Q: What does r²SCAN+SOC give for Sr2Bi2O2Se3 (space group C2/m, no. 12) (remark: The undoped crystal's own electrons and holes change the coefficient by 10 μV/K or more up to 10¹⁸ per cm³ at 900 K, and the second set's often at heavier doping and lower temperature too. Those values hang on the gap, and on giving electrons and holes the same relaxation time. r2SCAN usually makes a gap too narrow. HSE06 gives these bands a gap of 1.25 eV)?
A: The S (undoped, highest-σ direction, 600 K) is -368 μV/K, the S (undoped, highest-σ direction, 900 K) is -221 μV/K, the thermoelectric power of the undoped crystal along its second-best conducting axis at 600 K is 755 μV/K, the thermoelectric power of the undoped crystal along its second-best conducting axis at 900 K is 582 μV/K, the thermoelectric power of the undoped crystal along its least conducting principal axis at 600 K is 958 μV/K and the thermoelectric power of the undoped crystal along its least conducting principal axis at 900 K is 701 μV/K.

Q: What does HSE06+SOC give for NaCl-type tin(II) sulfide?
A: The undoped Seebeck coefficient at 300 K is -47 μV/K, the undoped Seebeck coefficient at 600 K is -25 μV/K and the undoped Seebeck coefficient at 900 K is -13 μV/K.

Task: estimate the r²SCAN+SOC result for RhAsS4 (space group C2/m, no. 12) (remark: The undoped crystal's own electrons and holes change the coefficient by 10 μV/K or more up to 10¹⁹ per cm³ at 900 K, and the second set's often at heavier doping and lower temperature too. Those values hang on the gap, and on giving electrons and holes the same relaxation time. r2SCAN usually makes a gap too narrow. HSE06 gives these bands a gap of 1.41 eV).
Answer: S (undoped, highest-σ direction, 600 K) -190 μV/K, S (undoped, highest-σ direction, 900 K) -10 μV/K, thermoelectric power of the undoped crystal along its second-best conducting axis at 600 K -467 μV/K, thermoelectric power of the undoped crystal along its second-best conducting axis at 900 K -194 μV/K, thermoelectric power of the undoped crystal along its least conducting principal axis at 600 K 237 μV/K and thermoelectric power of the undoped crystal along its least conducting principal axis at 900 K 186 μV/K

Q: What does r²SCAN+SOC give for PrCoAl4 (space group Pmma, no. 51) (remark: The undoped crystal's own electrons and holes change the coefficient by 10 μV/K or more up to 10²¹ per cm³ at 300 K, up to 10²¹ at 600 K and up to 10²¹ at 900 K, and the second set's often at heavier doping and lower temperature too. Those values, of which some even have their sign reversed, hang on the overlap, and on giving electrons and holes the same relaxation time. In the DFT code and without spin-orbit coupling, HSE06 gives these bands no gap)?
A: The undoped a-axis Seebeck coefficient at 300 K is -12 μV/K, the undoped a-axis Seebeck coefficient at 600 K is -22 μV/K, the undoped a-axis Seebeck coefficient at 900 K is -24 μV/K, the intrinsic Seebeck coefficient along the b axis at 300 K is -2 μV/K, the intrinsic Seebeck coefficient along the b axis at 600 K is 1 μV/K and the intrinsic Seebeck coefficient along the b axis at 900 K is 7 μV/K.

Task: estimate the HSE06+SOC result for YPtGe2 (space group Immm, no. 71).
Answer: undoped Seebeck coefficient at 300 K 4 μV/K, undoped Seebeck coefficient at 600 K 8 μV/K and undoped Seebeck coefficient at 900 K 12 μV/K

Task: estimate the r²SCAN+SOC result for CaLaBiTe (space group R3m) (remark: The undoped crystal's own electrons and holes change the coefficient by 10 μV/K or more up to 10¹⁹ per cm³ at 300 K, up to 10¹⁹ at 600 K and up to 10²⁰ at 900 K, and the second set's often at heavier doping and lower temperature too. Those values, of which some even have their sign reversed, hang on the gap, and on giving electrons and holes the same relaxation time. r2SCAN usually makes a gap too narrow. HSE06 gives these bands a gap of 0.14 eV).
Answer: undoped Seebeck coefficient at 300 K -123 μV/K, undoped Seebeck coefficient at 600 K -106 μV/K and undoped Seebeck coefficient at 900 K -99 μV/K

Q: What does r²SCAN+SOC give for Te2Se (space group R3m) (remark: The undoped crystal's own electrons and holes change the coefficient by 10 μV/K or more up to 10¹⁹ per cm³ at 600 K and up to 10²⁰ at 900 K, and the second set's often at heavier doping and lower temperature too. Those values, of which some even have their sign reversed, hang on the gap, and on giving electrons and holes the same relaxation time. r2SCAN usually makes a gap too narrow. HSE06 gives these bands a gap of 0.41 eV)?
A: The undoped Seebeck coefficient at 300 K is -54 μV/K, the undoped Seebeck coefficient at 600 K is -24 μV/K and the undoped Seebeck coefficient at 900 K is -21 μV/K.

Q: What does HSE06+SOC give for NbTe4 (space group P4/mcc)?
A: The undoped Seebeck coefficient at 300 K is -7 μV/K, the undoped Seebeck coefficient at 600 K is -11 μV/K and the undoped Seebeck coefficient at 900 K is -15 μV/K.

Q: What does r²SCAN+SOC give for K2AgAs (space group Cmcm, no. 63)?
A: The undoped Seebeck coefficient at 900 K is -724 μV/K.

Task: estimate the r²SCAN+SOC result for 1T-zirconium ditelluride (space group P-3m1, no. 164) (remark: The undoped crystal's own electrons and holes change the coefficient by 10 μV/K or more up to 10²⁰ per cm³ at 300 K, up to 10²¹ at 600 K and up to 10²¹ at 900 K, and the second set's often at heavier doping and lower temperature too. Those values, of which some even have their sign reversed, hang on the overlap, and on giving electrons and holes the same relaxation time. r2SCAN can close a real gap. HSE06 gives these bands no gap).
Answer: undoped a-axis Seebeck coefficient at 300 K -20 μV/K, undoped a-axis Seebeck coefficient at 600 K -36 μV/K, undoped a-axis Seebeck coefficient at 900 K -44 μV/K, intrinsic Scc(300 K) 3 μV/K, intrinsic Scc(600 K) 10 μV/K and intrinsic Scc(900 K) 19 μV/K

Q: What does HSE06+SOC give for Tl2SnO3 (space group Pnma, no. 62)?
A: The undoped Seebeck coefficient at 900 K is -290 μV/K.

Task: estimate the HSE06+SOC result for ZnGa2SiAs4 (space group I-42m, no. 121).
Answer: undoped Seebeck coefficient at 900 K -395 μV/K

Task: estimate the r²SCAN+SOC result for BiRhTeO6 (space group P-31c, no. 163) (remark: The undoped crystal's own electrons and holes change the coefficient by 10 μV/K or more up to 10¹⁸ per cm³ at 900 K, and the second set's often at heavier doping and lower temperature too. Those values hang on the gap, and on giving electrons and holes the same relaxation time. r2SCAN usually makes a gap too narrow. HSE06 gives these bands a gap of 2.36 eV).
Answer: undoped a-axis Seebeck coefficient at 600 K -561 μV/K, undoped a-axis Seebeck coefficient at 900 K -394 μV/K, intrinsic Scc(600 K) -541 μV/K and intrinsic Scc(900 K) -469 μV/K

Q: What does HSE06+SOC give for Ba3V2Se8 (space group R-3m, no. 166)?
A: The undoped Seebeck coefficient at 900 K is 676 μV/K.

Task: estimate the HSE06+SOC result for RhSbAs (space group P21/c, no. 14).
Answer: thermoelectric power of the undoped crystal along its least conducting principal axis at 300 K 86 μV/K, thermoelectric power of the undoped crystal along its least conducting principal axis at 600 K -7 μV/K and thermoelectric power of the undoped crystal along its least conducting principal axis at 900 K -66 μV/K

Q: What does HSE06+SOC give for LaZnSbO (space group P4/nmm, no. 129)?
A: The undoped a-axis Seebeck coefficient at 300 K is -199 μV/K, the undoped a-axis Seebeck coefficient at 600 K is -132 μV/K, the undoped a-axis Seebeck coefficient at 900 K is -94 μV/K, the intrinsic Scc(300 K) is -113 μV/K, the intrinsic Scc(600 K) is -59 μV/K and the intrinsic Scc(900 K) is -10 μV/K.

Task: estimate the r²SCAN+SOC result for BaSrBi2O6 (space group P21, no. 4) (remark: The undoped crystal's own electrons and holes change the coefficient by 10 μV/K or more up to 10¹⁸ per cm³ at 600 K and up to 10¹⁹ at 900 K, and the second set's often at heavier doping and lower temperature too. Those values, of which some even have their sign reversed, hang on the gap, and on giving electrons and holes the same relaxation time. r2SCAN usually makes a gap too narrow. HSE06 gives these bands a gap of 1.00 eV).
Answer: S (undoped, highest-σ direction, 600 K) -222 μV/K, S (undoped, highest-σ direction, 900 K) -179 μV/K, thermoelectric power of the undoped crystal along its second-best conducting axis at 600 K -15 μV/K, thermoelectric power of the undoped crystal along its second-best conducting axis at 900 K -33 μV/K, thermoelectric power of the undoped crystal along its least conducting principal axis at 600 K -382 μV/K and thermoelectric power of the undoped crystal along its least conducting principal axis at 900 K -244 μV/K

Q: What does HSE06+SOC give for La2AuP2O (space group C2/m, no. 12)?
A: The thermoelectric power of the undoped crystal along its least conducting principal axis at 300 K is -224 μV/K, the thermoelectric power of the undoped crystal along its least conducting principal axis at 600 K is -234 μV/K and the thermoelectric power of the undoped crystal along its least conducting principal axis at 900 K is -242 μV/K.

Task: estimate the r²SCAN+SOC result for CdZn4Te5 (space group P3m1).
Answer: undoped Seebeck coefficient at 600 K -612 μV/K and undoped Seebeck coefficient at 900 K -443 μV/K

Q: What does HSE06+SOC give for CuAuGa2S4 (space group I-4)?
A: The undoped a-axis Seebeck coefficient at 900 K is -673 μV/K and the intrinsic Scc(900 K) is -648 μV/K.

Task: estimate the HSE06+SOC result for HgAs2 (space group P-3m1, no. 164).
Answer: undoped a-axis Seebeck coefficient at 300 K -557 μV/K, undoped a-axis Seebeck coefficient at 600 K -362 μV/K, undoped a-axis Seebeck coefficient at 900 K -302 μV/K, intrinsic Scc(300 K) 382 μV/K, intrinsic Scc(600 K) 227 μV/K and intrinsic Scc(900 K) 162 μV/K

Task: estimate the r²SCAN+SOC result for SrCuScSe3 (space group P21/m, no. 11) (remark: The undoped crystal's own electrons and holes change the coefficient by 10 μV/K or more up to 10¹⁸ per cm³ at 600 K and up to 10¹⁹ at 900 K, and the second set's often at heavier doping and lower temperature too. Those values, of which some even have their sign reversed, hang on the gap, and on giving electrons and holes the same relaxation time. r2SCAN usually makes a gap too narrow. HSE06 gives these bands a gap of 1.27 eV).
Answer: thermoelectric power of the undoped crystal along its least conducting principal axis at 300 K 712 μV/K, thermoelectric power of the undoped crystal along its least conducting principal axis at 600 K 461 μV/K and thermoelectric power of the undoped crystal along its least conducting principal axis at 900 K 397 μV/K

Q: What does HSE06+SOC give for Ge5SeS4 (space group C2/m, no. 12)?
A: The S (undoped, highest-σ direction, 300 K) is 132 μV/K, the S (undoped, highest-σ direction, 600 K) is 83 μV/K, the S (undoped, highest-σ direction, 900 K) is 64 μV/K, the thermoelectric power of the undoped crystal along its second-best conducting axis at 300 K is 136 μV/K, the thermoelectric power of the undoped crystal along its second-best conducting axis at 600 K is 92 μV/K and the thermoelectric power of the undoped crystal along its second-best conducting axis at 900 K is 72 μV/K.

Task: estimate the HSE06+SOC result for Ca3In2P4 (space group Pnnm).
Answer: undoped a-axis Seebeck coefficient at 900 K 584 μV/K, intrinsic Seebeck coefficient along the b axis at 900 K 337 μV/K and intrinsic Scc(900 K) -674 μV/K